DFT results

The reaction pyridine → C5H5N* (in which its C bonds to the surface's O) on disordered RuO2 layer on Ru(0001), with 3.8 OH per nm² (a model of ruthenium's native oxide) (1.57 nm² cell) was studied in r2SCAN+rVV10 (remark: one patch of a glass that a learned potential made), where its C-O distance at the transition state (a bond that the reaction forms, shorter of two) equals 1.53 Å, its C-O distance at the transition state (a bond that the reaction forms, longer of two) equals 2.21 Å and its lower bound on the imaginary frequency of the transition state equals 165 cm⁻¹.
The reaction O-InMe2* + O3 → O-InMe(CH2-OOOH)* (oxidant's insertion; following O-H* + InMe3 → O-InMe2* + CH4; the grafted In is bonded to one O and one OH of the surface) on SiO2(101) surface (α-cristobalite) bearing 4.9 OH/nm² as single silanols (surface supercell of 1.63 nm²) was studied in r2SCAN+rVV10, where its transition-state interatomic distance of the C–O bond made in the reaction equals 3.19 Å, its transition-state interatomic distance of the H–O bond made in the reaction equals 1.22 Å, its transition-state interatomic distance of the C–H bond broken in the reaction equals 1.34 Å and its lower bound on the imaginary frequency of the transition state equals 1060 cm⁻¹.
Within r2SCAN+rVV10, the reaction benzaldehyde → benzaldehyde* (bound by its C and its O) on OH-terminated amorphous Al2O3 (7.2 OH nm⁻²) (supercell area of 1.11 nm²) (remark: one patch of a glass that a learned potential made; the slab has a lower form) is found to have a dTS(C–O) of the bond formed in the reaction of 1.67 Å, a dTS(O–Al) of the bond formed in the reaction of 1.81 Å and a lower bound on the imaginary frequency of the transition state of 112 cm⁻¹.
Within r2SCAN+rVV10, the reaction C2F3O2* → C2F3O* + O* at a full inhibitor layer of CF3COOH (bound by CF3COOH → C2O2F3* + ½ H2; 6.1 per nm²) on bare Cu(111) (1.48 nm² cell) (remark: other bonds change too) is found to have a C–O separation at the saddle point for the bond that breaks of 1.96 Å and a lower bound on the imaginary frequency of the transition state of 352 cm⁻¹.
Within r2SCAN+rVV10, the reaction CHO2* → CHO* + O* at a full inhibitor layer of HCOOH (bound by HCOOH → CHO2* + ½ H2; 7.2 per nm²) on bare Mo(110) (1.54 nm² cell) is found to have a C–O separation at the saddle point for the bond that breaks of 1.96 Å and a lower bound on the imaginary frequency of the transition state of 316 cm⁻¹.
Within r2SCAN+rVV10, the reaction benzaldehyde → benzaldehyde* (bound by its C and its O) on OH-terminated amorphous HfO2 (6.7 OH nm⁻²) (supercell area of 1.19 nm²) (remark: one patch of a glass that a learned potential made) is found to have a dTS(C–O) of the bond formed in the reaction of 1.81 Å, a dTS(O–Hf) of the bond formed in the reaction of 2.16 Å, a lower bound on the imaginary frequency of the transition state of 208 cm⁻¹ and a zero-point energy difference between the transition state and the separated reactants of 0.04 eV.
The reaction C2H3O2* → C2H3O* + O* at a full inhibitor layer of acetic acid (bound by AcOH → C2H3O2* + ½ H2; 7.6 per nm²) on bare Ru(0001) (1.57 nm² cell) was studied in r2SCAN+rVV10 (remark: other bonds change too), where its C–O separation at the saddle point for the bond that breaks equals 1.63 Å and its lower bound on the imaginary frequency of the transition state equals 387 cm⁻¹.